1. sphalerite (ZnS), V(S), in the q = 0 charge state: r²SCAN (remark: such values missed their lab check, which had only other elements) initial-state Zn 2p binding-energy shift from the perfect crystal (mean over 3 atoms 1.8 Å from the defect's centre) 0.16 eV, initial-state Zn 2p binding-energy shift from the perfect crystal (one atom 2.7 Å from the defect's centre) 0.64 eV, initial-state S 2p binding-energy shift from the perfect crystal (mean over 6 atoms 3.6 Å from the defect's centre) -0.03 eV, initial-state S 2p binding-energy shift from the perfect crystal (mean over 3 atoms 3.8 Å from the defect's centre, the lower in value of 2 sorts there) -0.11 eV, initial-state S 2p binding-energy shift from the perfect crystal (mean over 3 atoms 3.8 Å from the defect's centre, the higher in value of 2 sorts there) 0.22 eV